{"compound": "orthorhombic nickel germanide", "method": "DFT-PBE", "electronic density of states near the Fermi level (within about 0.2 eV) [states/eV per atom]": 0.291}
{"compound": "ZrTiS2Se2", "space_group": "Pm", "system": "sheet, 2 layers", "method": "PBE+D3(BJ)", "remark": "doubtful", "electronic density of states near the Fermi level (within about 0.2 eV) [states/eV per atom]": 0.120}
{"compound": "Ti-Ru-Ni-Al compound TiRuNiAl", "space_group": "No. 99", "method": "DFT-r2SCAN", "electronic density of states near the Fermi level (within about 0.2 eV) [states/eV per atom]": 0.325, "mean Fermi velocity ⟨v_F⟩ [10⁵ m/s]": 4.170}
{"compound": "L10 NiZn", "space_group": "No. 123", "system": "(110) facet, 5.8 Å thick film", "method": "WC", "remark": "doubtful", "electronic density of states near the Fermi level (within about 0.2 eV) [states/eV per atom]": 0.455}
{"compound": "PtNi3", "space_group": "C2/m", "system": "(100) surface, 8.5 Å film", "method": "DFT-PBE", "electronic density of states near the Fermi level (within about 0.2 eV) [states/eV per atom]": 1.656, "spin polarisation in the vicinity of the Fermi level [%]": -76.20, "maximum site-projected spin moment [μ_B]": 0.806}
{"compound": "Mn-Au compound MnAu2", "space_group": "No. 139", "system": "(001) facet, 4.3 Å thick film", "method": "DFT-PBE", "electronic density of states near the Fermi level (within about 0.2 eV) [states/eV per atom]": 0.431, "spin polarisation in the vicinity of the Fermi level [%]": -27.31, "maximum site-projected spin moment [μ_B]": 4.042}
{"compound": "niobium nitride", "system": "(11-20) film, approximately 7 Å thick, with Mo on the outermost Nb sites", "method": "DFT-PBEsol", "electronic density of states near the Fermi level (within about 0.2 eV) [states/eV per atom]": 0.585}
{"compound": "vanadium dioxide", "system": "(100) film, with a thickness of about 9 Å", "method": "DFT-r2SCAN", "electronic density of states near the Fermi level (within about 0.2 eV) [states/eV per atom]": 0.323, "spin polarisation in the vicinity of the Fermi level [%]": 100, "maximum site-projected spin moment [μ_B]": 1.111}
{"compound": "ScTaC2", "space_group": "R-3m", "system": "(11-20) surface, 4.8 Å film", "method": "DFT (LDA)", "electronic density of states near the Fermi level (within about 0.2 eV) [states/eV per atom]": 0.487}
{"compound": "HfCoNiSi2 (hafnium cobalt nickel silicide)", "space_group": "No. 12", "system": "(010) facet, 3.7 Å thick film", "method": "DFT-r2SCAN", "electronic density of states near the Fermi level (within about 0.2 eV) [states/eV per atom]": 0.582}
{"compound": "titanium", "system": "(10-10) film, approximately 14 Å thick, with Mo on the outermost Ti sites", "method": "DFT-PBE", "electronic density of states near the Fermi level (within about 0.2 eV) [states/eV per atom]": 1.312}
{"compound": "CrNbSe4 (chromium niobium selenide)", "space_group": "No. 31", "system": "sheet, layer count 2", "method": "rev-vdW-DF2", "electronic density of states near the Fermi level (within about 0.2 eV) [states/eV per atom]": 0.434, "spin polarisation in the vicinity of the Fermi level [%]": 9.39, "maximum site-projected spin moment [μ_B]": 2.470}
{"compound": "Ti-Ag-Cu compound Ti2AgCu", "space_group": "No. 99", "system": "(110) facet, 4.5 Å thick film", "method": "DFT-PBEsol", "electronic density of states near the Fermi level (within about 0.2 eV) [states/eV per atom]": 1.282}
{"compound": "AsNiSi", "space_group": "No. 216", "system": "(110) facet, 7.9 Å thick film", "method": "DFT-r2SCAN", "remark": "doubtful", "electronic density of states near the Fermi level (within about 0.2 eV) [states/eV per atom]": 0.330}
{"compound": "chromium monoboride", "system": "(001) film, approximately 7 Å thick, with V on the outermost Cr sites", "method": "DFT (LDA)", "electronic density of states near the Fermi level (within about 0.2 eV) [states/eV per atom]": 0.831}
{"compound": "Mn-Co-Pd-Ni compound MnCoPdNi", "space_group": "No. 25", "system": "(110) facet, 8.5 Å thick film", "method": "DFT-PBE", "electronic density of states near the Fermi level (within about 0.2 eV) [states/eV per atom]": 0.926, "spin polarisation in the vicinity of the Fermi level [%]": -52.60, "maximum site-projected spin moment [μ_B]": 3.680}
{"compound": "W-Mo compound W2Mo3", "space_group": "No. 12", "system": "(100) facet, 19.2 Å thick film", "method": "DFT-PBEsol", "electronic density of states near the Fermi level (within about 0.2 eV) [states/eV per atom]": 0.682}
{"compound": "C2Ge3Si5", "space_group": "No. 44", "system": "(100) facet, 5.2 Å thick film", "method": "DFT-PBEsol", "electronic density of states near the Fermi level (within about 0.2 eV) [states/eV per atom]": 0.279}
{"compound": "Cu-Sc compound CuSc", "space_group": "No. 63", "method": "DFT-PBEsol", "electronic density of states near the Fermi level (within about 0.2 eV) [states/eV per atom]": 0.830}
{"compound": "CGe3", "space_group": "No. 187", "method": "PBE+D3(BJ)", "electronic density of states near the Fermi level (within about 0.2 eV) [states/eV per atom]": 0.240}
{"compound": "VNbS4", "space_group": "Cmmm", "system": "(100) surface, 4.1 Å film", "method": "DFT-PBE", "electronic density of states near the Fermi level (within about 0.2 eV) [states/eV per atom]": 0.882}
{"compound": "zirconium ditelluride", "space_group": "No. 164", "system": "sheet, number of layers: 1", "method": "DFT (LDA)", "electronic density of states near the Fermi level (within about 0.2 eV) [states/eV per atom]": 0.343}
{"compound": "3R-calcium disilicide", "space_group": "No. 166", "system": "(10-11) facet, 16.1 Å thick film", "method": "revPBE", "electronic density of states near the Fermi level (within about 0.2 eV) [states/eV per atom]": 0.375}
{"compound": "Zn-Al compound Zn2Al5", "space_group": "No. 12", "method": "rSCAN", "electronic density of states near the Fermi level (within about 0.2 eV) [states/eV per atom]": 0.353}
{"compound": "W-Mo compound W2Mo", "space_group": "No. 139", "system": "(001) facet, 18.9 Å thick film", "method": "DFT (LDA)", "electronic density of states near the Fermi level (within about 0.2 eV) [states/eV per atom]": 0.804}
{"compound": "V2RhCoGe2", "space_group": "Pmn21", "system": "(100) surface, 5.6 Å film", "method": "DFT-r2SCAN", "electronic density of states near the Fermi level (within about 0.2 eV) [states/eV per atom]": 0.859}
{"compound": "half-Heusler MnCoSb", "space_group": "F-43m", "system": "(110) surface, 4.1 Å film", "method": "DFT-PBE", "electronic density of states near the Fermi level (within about 0.2 eV) [states/eV per atom]": 0.862, "spin polarisation in the vicinity of the Fermi level [%]": 64.86, "maximum site-projected spin moment [μ_B]": 3.160}
{"compound": "Fe-Co compound Fe3Co", "system": "(010) film, approximately 8 Å thick, {110} in cubic notation, with manganese replacing the outermost cobalt", "method": "DFT-PBE", "electronic density of states near the Fermi level (within about 0.2 eV) [states/eV per atom]": 1.016, "spin polarisation in the vicinity of the Fermi level [%]": -16.20, "maximum site-projected spin moment [μ_B]": 3.203}
{"compound": "CMo2NTi2", "space_group": "No. 119", "method": "RPBE", "electronic density of states near the Fermi level (within about 0.2 eV) [states/eV per atom]": 0.822}
{"compound": "Ca-La-Cd compound CaLaCd2", "space_group": "No. 225", "system": "(110) facet, 8.1 Å thick film", "method": "DFT-r2SCAN", "electronic density of states near the Fermi level (within about 0.2 eV) [states/eV per atom]": 0.933}
{"compound": "AlB2-type magnesium diboride", "space_group": "No. 191", "system": "(11-20) facet, 6.2 Å thick film", "method": "DFT-PBEsol", "electronic density of states near the Fermi level (within about 0.2 eV) [states/eV per atom]": 0.314}
{"compound": "Ni-Ag compound NiAg3", "system": "(111) film, approximately 9 Å thick, with Cu on the outermost Ag sites", "method": "LDA (VWN)", "remark": "doubtful", "electronic density of states near the Fermi level (within about 0.2 eV) [states/eV per atom]": 0.575}